{"formula": "Nb1 O4 V1", "sg": "Cmmm", "xc": "PBE", "net magnetic moment μ [μ_B/atom]": 0.32}
{"formula": "ZrTiN2", "sg": "P4/mmm", "xc": "PBE", "cell volume per atom [A^3/atom]": 11.1}
{"formula": "Co1 Ta2", "sg": "Fm3̄m", "case": "in the CoCu₂ lattice", "xc": "PBEsol", "min. optical phonon freq. at Γ (imag. as negative) [1/cm]": 231.3}
{"formula": "Lu1 O8 Sc1 Ta2", "sg": "P2", "case": "uniaxial [001] strain of +3%", "xc": "PBEsol", "direction-averaged hole mass mh (harmonic mean) [m_e]": 2.529}
{"formula": "Mg5 O7 Zn2", "sg": "I4/mmm", "case": "uniaxial [001] strain of +2.4%", "xc": "PBE", "electron effective mass m* [m_e]": 0.29}
{"formula": "lithium aluminide", "sg": "P4/mmm", "xc": "PBEsol", "ΔHf [eV/atom]": -0.10, "measured": "LiAl (Fd-3m): formation enthalpy = -13 kcal/mol (298 K)"}
{"formula": "S1 Se3 W2", "case": "free-standing 2D crystal, uniaxial strain of -0.8% in the sheet plane, transverse to the shortest primitive vector", "xc": "r2SCAN", "in-plane strain perpendicular to the loading direction [%]": 0.173}
{"formula": "Ge2 S1 Se1", "sg": "P2₁/c", "xc": "GLLB-SC", "electron effective mass m* [m_e]": 0.30}
{"formula": "SnSi2", "sg": "I-4m2", "case": "-1.6% biaxial strain in the (110) plane", "xc": "GFN1-xTB (tight binding)", "elastic strain energy [meV/atom]": 4.005, "average in-plane stress (tensile positive) [GPa]": -1.602}
{"formula": "orthorhombic caesium lead bromide", "sg": "Pnma", "case": "under biaxial strain of -2.4% in the (001) plane", "xc": "PBE0", "calculated direct gap Eg,dir [eV]": 4.555}
{"formula": "A-type yttrium sesquioxide", "sg": "P3̄m1", "xc": "HSE06@PBE", "calculated direct gap Eg,dir [eV]": 6.362, "measured": "Y2O3 (Ia-3): band gap = 5.6 eV (approximate)"}
{"formula": "Mn2 Sn2 Y3", "sg": "Pbcm", "xc": "PBE", "highest spin moment of any atom [μ_B]": 3.080}
{"formula": "Co1 Fe1 Ni1", "sg": "Pmm2", "xc": "PBE", "electronic DOS in a window of about ±0.2 eV centered on the Fermi energy [states/eV per atom]": 0.765, "spin polarisation near the Fermi level [%]": -54.84, "highest spin moment of any atom [μ_B]": 2.617}
{"formula": "Ge2 Si4 Ta3", "sg": "C2", "case": "under uniaxial strain of +2% in the [100] direction, other dimensions fixed", "xc": "PBE", "electronic DOS in a window of about ±0.2 eV centered on the Fermi energy [states/eV per atom]": 0.374, "elastic strain energy [meV/atom]": 5.809, "uniaxial tensile stress (negative in compression) [GPa]": 6.083}
{"formula": "As2 P1 Tl1 Zn3", "sg": "P6̄m2", "xc": "PBEsol", "electronic DOS in a window of about ±0.2 eV centered on the Fermi energy [states/eV per atom]": 0.438}
{"formula": "Ta1 Te4 W1", "sg": "P6̄m2", "case": "under biaxial strain of -1% in the (0001) plane", "xc": "rev-vdW-DF2", "electronic DOS in a window of about ±0.2 eV centered on the Fermi energy [states/eV per atom]": 0.587, "elastic strain energy [meV/atom]": 2.510, "average in-plane stress (tensile positive) [GPa]": -1.489}
{"formula": "CuAu-ordered InGaSb2", "sg": "P-4m2", "xc": "PBE+D3(BJ)", "min. optical phonon freq. at Γ (imag. as negative) [1/cm]": 38.34}
{"formula": "Ge1 Ni3 O4", "sg": "Cm", "xc": "rev-vdW-DF2", "net magnetic moment μ [μ_B/atom]": 0.47}
{"formula": "Be1 Cd1 Se1 Te1", "sg": "Pmm2", "xc": "PBE", "electron effective mass m* [m_e]": 0.14}
{"formula": "sulfur diiodide", "sg": "P4₂/mnm", "case": "in the SeI₂ lattice", "xc": "MACE-MPA-0+D3(BJ) (machine-learned potential)", "stiffness matrix element C44 [GPa]": 2.18, "Poisson's ratio (Voigt–Reuss–Hill average)": 0.242}
{"formula": "Hg1 I1 P1 Zn1", "sg": "Pmm2", "case": "under biaxial strain of +2% in the (001) plane", "xc": "mBJ", "electron effective mass m* [m_e]": 0.24}
{"formula": "stannous sulfide", "sg": "Fm3̄m", "case": "in the PbS lattice", "xc": "LDA", "polycrystalline longitudinal elastic wave velocity vl [km s⁻¹]": 4.219, "isotropic aggregate VS [km s⁻¹]": 2.508, "Debye temperature ΘD from the average sound velocity [K]": 283.4, "measured": "unstrained SnS (Pnma): longitudinal speed of sound = 3715 m/s, or 3.715 km/s (ultrasonic pulse echo), transverse speed of sound = 1701 m/s (ultrasonic pulse echo); unstrained SnS (phase not stated): Debye temperature = 270 K (80 K)"}
{"formula": "Ge1 S1 Se1", "sg": "P3m1", "case": "under uniaxial strain of +2% in the [112̄0] direction, other dimensions fixed", "xc": "PBE+D3(BJ)", "average nearest-neighbor distance [Å]": 2.492, "distance from sulfur to the closest atom in its first coordination shell [Å]": 2.436, "maximum distance from S to its first-shell neighbors [Å]": 2.469}
{"formula": "Fe1 O6 Os1 Sr2", "sg": "Fm3̄m", "case": "under biaxial strain of -1.5% in the (111) plane", "xc": "PET-OMat-S (machine-learned potential)", "cell volume per atom [A^3/atom]": 12.3}